Simulation summary

formula, space group, system, method, result
Cr3AsN, I4/mcm, "neutral N vacancy, N-rich", r2SCAN, defect formation enthalpy ΔHf 2.79 eV
orthorhombic NiNa3H5(100) surface, Cmcm, "NaH-terminated, with NaNiH3 beneath, from the bulk band edges", HSE06, VBM depth below vacuum 2.38 eV